DFT results

compound, symmetry, case, theory, remark, result
VMnIrPt, "Pmmm, No. 47", -, DFT (PBEsol), doubtful, net spin moment 0.34 μB per atom
MgPt2Ni, "C2/m, No. 12", -, hybrid DFT (HSE06), -, net spin moment 0.38 μB per atom
ordered Hg0.25Zn0.75Te, "Cm, No. 8", -, PET-OMAD-S (machine-learned potential), -, shear modulus (VRH average) 18.89 GPa; Hill-averaged Young's modulus 49.85 GPa; maximum phonon frequency at Γ (simulation cell) 182.2 1/cm; VRH Poisson's ratio 0.319; longitudinal wave velocity of the polycrystalline aggregate 3.343 km/s; polycrystalline transverse sound velocity 1.722 km/s
rutile SnO2, -, uniaxially strained by +3.6% along [001], DFT (r2SCAN), -, strain-induced change in total energy 14.69 meV/atom; uniaxial stress σ (positive in tension) 10.74 GPa
IrRhPt10, "C2/m, No. 12", (001)-plane biaxial strain: +3%, DFT (r2SCAN), without LO-TO splitting, highest phonon wavenumber at q = 0 (without LO–TO splitting) 191 1/cm
MgSc2Pd3, "P4/mmm, No. 123", -, hybrid DFT (HSE06), -, bulk elastic modulus 105 GPa
PdNiAuIn, "Pmmm, No. 47", (001)-plane biaxial strain: -2%, AM05, -, density of states within about 0.2 eV of the Fermi energy 0.288 states/eV per atom; strain-induced change in total energy 9.703 meV/atom; half-trace of the in-plane stress tensor (compression negative) -5.401 GPa
ZrVAg, "P4/nmm, No. 129", pressurized to 2.5 GPa, DFT (r2SCAN), -, unit cell dimension a 3.069 angstrom; lattice constant c 11.12 angstrom; calculated density 7.927 g/cm3; average nearest-neighbor distance 2.740 angstrom
ordered Zr0.25Ti0.75S2, "R-3m, No. 166", -, DFT (r2SCAN), -, shear modulus (VRH average) 33.00 GPa; Hill-averaged Young's modulus 81.54 GPa; maximum phonon frequency at Γ (simulation cell) 376.5 1/cm; VRH Poisson's ratio 0.236; longitudinal wave velocity of the polycrystalline aggregate 5.393 km/s; polycrystalline transverse sound velocity 3.171 km/s
CsLiSO4, "F-43m, No. 216", -, DFT (PBEsol), -, lowest optical phonon frequency at Γ (imaginary shown as negative) 37.92 1/cm
MgCdO2, R-3m, -, SCAN, doubtful: it includes the strain energy of another functional's geometry, ΔEf -2.10 eV atom⁻¹
AuAlO2, "Pna2_1, No. 33", -, MACE-MPA-0 (machine-learned potential), -, lowest optical phonon frequency at Γ (imaginary shown as negative) 54.55 1/cm